Compound  Theory  Remark  Reaction energy (each species adsorbed separately) [eV]
elementary step CH2CH* + * → CH2* + CH* on Ru(10-11)  rev-vdW-DF2  not checked against measurements  -0.96
decomposition of surface-bound C2H2 to surface-bound CHC and hydrogen adatom on Mo(321)  r2SCAN+rVV10//rev-vdW-DF2  not checked against measurements  -0.37